{"compound": "4H-CSi", "space_group": "P6₃mc, No. 186", "system": "substitutional vanadium on the Si site, 4H polytype, quasi-cubic (k) Si site, charge -1, 2 unpaired electrons, no free-carrier scattering, 1e20 defects/cm³", "method": "PBEsol (partly with r2SCAN force constants) + T-matrix and Boltzmann transport", "remark": "the same calculation in r2SCAN missed its lab check on dopants that give free carriers; the defect's scattering is probably a little low; leaves out scattering by the defect's spin or reorientation; from a small supercell, whose images affect the defect strongly; sensitive to a small gap between the defect's levels", "phonon thermal conductivity normal to the c-axis at 300 K [W/m-K]": 207, "lattice thermal conductivity along the c axis at 300 K [W/m-K]": 179}
{"compound": "CPbTi₂ MAX phase", "system": "r2SCAN structure", "method": "PBEsol", "ballistic conductance per unit area across the (0001) plane [×10¹⁵ S/m²]": 0.289, "ballistic conductance per unit area across the (101̄0) plane [×10¹⁵ S/m²]": 0.679, "ballistic conductance per unit area across the (112̄0) plane [×10¹⁵ S/m²]": 0.678, "ballistic conductance per unit area across the (101̄1) plane [×10¹⁵ S/m²]": 0.674}
{"compound": "ordered Hf₀.₅Zr₀.₅O₂", "space_group": "Pc, No. 7", "system": "substitutional W on the Hf site, net spin 2 μB at charge 0 and 3 μB at charge -1", "method": "DD-r2SCAN", "remark": "the host also self-traps holes; such values missed their lab check", "classical (Franck-Condon) emission energy for radiative hole capture at charge -1 [eV]": 3.64}
{"compound": "organosilicate glass (SiCOH) with CH3/Si = 1 (Si₂₂C₂₂O₃₃H₆₆ model)", "system": "one N2 molecule, at one cell's lowest site, centred 2.29 Å from the nearest atom of the undisturbed glass, closest contact N to H 2.69 Å", "method": "r2SCAN on r2SCAN+rVV10 geometries", "remark": "not checked against measurements; the glass is a bond-switching model", "solution energy E_sol (gas-phase reference, negative = bound) [eV]": -0.01}
{"compound": "α-quartz SiO2", "space_group": "P3221", "system": "Al on Si's site, charge +1, spin 1, about C2 symmetry, nucleus: Al with 4 O at 1.67 to 1.80 Å, part of the defect, 1.8 Å from the atom with the most spin", "method": "HSE06", "remark": "HSE06, which gave the structure, may spread the hole too far; the isotropic part lacks core polarization", "a_iso(²⁷Al) [MHz]": -26.2, "axial hyperfine coupling constant b of ²⁷Al with A∥ = a + 2b [MHz]": -0.75}
{"compound": "polar orthorhombic (space group No. 29) Hf₀.₅Zr₀.₅O₂ co-substituted with Y (6.25% of cation sites) and Ge (3.12% of cation sites) plus compensating O-site vacancies (1.56% of O sites)", "system": "stress-free, one quasi-random Zr15Hf14Y2GeO63 cell, uniform polarization reversal with the polar and spacer layers swapping roles", "method": "r2SCAN+rVV10", "remark": "this method missed its lab check; real films switch at far lower fields", "Ec (intrinsic, max. path slope, forward) [MV/cm]": 8.3, "intrinsic coercive field for backward switching, from the steepest slope of the energy path [MV/cm]": 6.5}
{"compound": "Ir(111) with adsorbed CHNH", "method": "r2SCAN+rVV10//rev-vdW-DF2", "remark": "the same calculation in rev-vdW-DF2 missed its lab check", "formation energy w.r.t. CH₄(g) + NH₃(g) + H₂(g) [eV]": 0.90}
{"compound": "surface-bound C₆H₆ on the (101̄5) facet of ruthenium", "system": "1.35 nm² cell", "method": "optB88-vdW//rev-vdW-DF2", "remark": "not checked against measurements", "average E_ads at 0.7 adsorbates/nm², negative for exothermic adsorption [eV]": -2.37, "average E_ads at 1.5 adsorbates/nm², negative for exothermic adsorption [eV]": -2.34, "average E_ads at 2.2 adsorbates/nm², negative for exothermic adsorption [eV]": -2.10, "average E_ads at 3.0 adsorbates/nm², negative for exothermic adsorption [eV]": -1.94}
{"compound": "InGaZnO4", "space_group": "P2/m", "system": "F on O's site next to Li on Zn's site, Ga and Zn ordered in rows, charge +1, spin 1/2, on the O site with 3 In and 1 Zn at a mean 2.12 Å, about Cs symmetry, nucleus: Zn with 4 O at 1.93 to 1.98 Å, 2.53 Å from the atom with the most spin", "method": "PBEsol on HSE06 geometries", "CQ(⁶⁷Zn) [MHz]": -7.02, "integrated spin magnetization in the atom's Voronoi volume [electrons]": 0.032}
{"compound": "tetragonal HfO₂ in P42/nmc with Mo at 12.5% of the cation sites and cation vacancies at 6.25% of the cation sites for charge neutrality", "system": "stress-free, one quasi-random Hf26Mo4O64 cell", "method": "r2SCAN+rVV10", "remark": "the tetragonal cell is distorted, and is tetragonal only on average", "density (ρ) [g/cc]": 9.451, "effective frequency of the polar phonons [cm^-1]": 238}
{"compound": "Ru_3 on H-terminated Ge(100)-(2×1), one H per dimer atom", "system": "lowest form found, including any reaction with the surface", "method": "rev-vdW-DF2", "remark": "the same calculation in r2SCAN+rVV10 missed its lab check; it reacts with the surface, and a lower structure may well be missing", "−E_form per atom of the adsorbed cluster, relative to isolated adatoms (positive = stable) [eV]": 0.59, "energy per atom above the bulk-metal reference [eV]": 1.60, "Eb/n relative to isolated gas-phase atoms (positive = bound) [eV]": 5.56}
{"compound": "Ru monomer on bare MgO(100)", "method": "HSE06//r2SCAN+rVV10", "remark": "the same calculation in r2SCAN+rVV10 missed its lab check on barriers; assumes that the spin changes freely along the path", "hopping diffusion barrier E_hop along the lowest-barrier direction [eV]": 0.257}
{"compound": "gas-phase reaction Zn(OtBu)2 + H2O → Zn(OH)(OtBu) + tBuOH", "method": "PBE0-D3(BJ)", "remark": "not checked against measurements; the saddle lies below the separated products; the reactants first form a complex; the barrier from the reactants' complex may be much higher", "single-step enthalpy of the transition state relative to separated reactants at 298 K [kJ/mol]": -28.0, "single-step activation entropy from isolated reactants at T = 298 K, p = 1 bar [J/(mol K)]": -160}
{"compound": "CoSn", "space_group": "P6/mmm, No. 191", "system": "slip along [0001] on the (011̄0) plane, between atomic planes 1.51 Å apart", "method": "RPBE on r2SCAN geometries", "remark": "not checked against measurements", "unstable stacking fault energy γ_usf with relaxation only normal to the slip plane [mJ/m²]": 1499}
{"compound": "formation of the NbF₄⁻ product ion from gas-phase NbF₄(NCO)⁻ by NCO loss", "method": "ωB97M-V//ωB97X-D3(BJ)", "remark": "not checked against measurements; far from the other functionals", "energy change on dissociation at 0 K [eV]": 4.53}
{"compound": "bare W(110)", "system": "reaction MoO2Cl2 → MoO2Cl2* (between the inhibitors) at a full inhibitor layer of butylphosphonic acid (bound by BuPO3H2 → PC4H10O3* + ½ H2; 5.4 per nm²), less one molecule per cell,, 1.48 nm² cell, gas at 10 Pa", "method": "transition-state theory on r2SCAN+rVV10", "remark": "not checked against measurements; from a constrained structure, not a true saddle; the adsorbed precursor is ionized, so this holds only at about one per cell; the inhibitors move aside, over an unknown barrier; the reference layer relaxed to a lower form; the top may be a constrained point on the way into the layer; with estimated vibrations", "log10 A (s⁻¹), reaction from the adsorbed state, 400 °C": 12.2, "decadic logarithm of the rate coefficient in s⁻¹ for reaction out of the adsorbed state at 400 °C": 6.9}
{"compound": "gas-phase dissociative ionization e⁻ + Si(OMe)3(OiPr) → Si(OMe)2(OiPr) + OCH3⁺ (rearranged) + 2 e⁻", "method": "ωB97M-V//ωB97X-D3(BJ)", "remark": "not checked against measurements", "thermodynamic energy threshold E_thr at 0 K [eV]": 12.54}
{"compound": "monoclinic HfO₂", "system": "substitutional S on the O site, on the O site with 3 Hf neighbours at a mean 2.08 Å, net spin 0 μB at charge +2 and 1 μB at charge +1", "method": "HISS", "remark": "it has rearranged away from the named sites; one charge is never the lowest (negative U)", "configuration coordinate displacement ΔQ for the +2/+1 transition [amu^½ Å]": 4.18, "max. atomic displacement, +2/+1 [Å]": 0.40}
{"compound": "AsB", "space_group": "F4̄3m, No. 216", "system": "APB on (110), after sliding sideways from the ideal structure, with 10×10²⁰ free holes per cm³", "method": "r²SCAN", "excess volume per unit fault area, ΔV/A [Å]": 0.005}
{"compound": "Si(100)-(2×1), with one H on each dimer atom", "system": "C atom (in C8H11O2Si; bonded to 2 C and Si) of the adsorbed product of the step Si-H* + SiPh(OMe)3 → Si-SiPh(OMe)2* + MeOH, coverage 0.85 per nm²", "method": "HSE06 ΔSCF on r2SCAN+rVV10 geometries", "remark": "not checked against measurements; the product may have lower forms", "core-level C 1s binding-energy shift (relative to C bonded to 2 C and Si in gaseous SiPh(OMe)3) [eV]": -0.85}
{"compound": "gaseous Si2Br6", "system": "name: hexabromodisilane", "method": "ωB97X-D3(BJ)", "zero-point energy [eV]": 0.261, "smallest harmonic wavenumber [cm^-1]": 17, "highest harmonic vibrational frequency [cm^-1]": 601}
{"compound": "F₂ on clean Si₀.₅Ge₀.₅(100), p(2×2) reconstruction with asymmetric (buckled) dimers", "system": "coverage 0.82 per nm², reacted: split into 2 × F (on Si), 1 F-F bond opened", "method": "RPBE-D3//r2SCAN+rVV10", "remark": "the same calculation in r2SCAN+rVV10 missed its lab check; one random arrangement of the alloy", "E_ads for reactive adsorption from the gas phase (negative if exothermic) [eV]": -8.30}
{"compound": "gas-phase reaction Si(NMe2)3(OtBu) → Si(NMe2)2(OtBu) + NMe2", "method": "a collision-limit estimate on PBE0-D3(BJ)", "remark": "not checked against measurements", "upper-bound log10 k(p→∞) at 200 °C, with k in s⁻¹": -22.4, "upper-bound log10 k(p→∞) at 300 °C, with k in s⁻¹": -14.9, "upper-bound log10 k(p→∞) at 400 °C, with k in s⁻¹": -9.7}
{"compound": "HF-aided breaking of the Si-F bond of Si(OH)F₂-F by H2O under aqueous conditions", "system": "3 further explicit waters, etchant at 1 mol/L, associative path", "method": "PBE0-D3(BJ)/SMD//B3LYP-D4", "remark": "this method missed its lab check; the change with temperature is unreliable", "common logarithm of the transition-state theory (TST) rate per bond per second in 1 molar etchant at 80 °C": 4.6}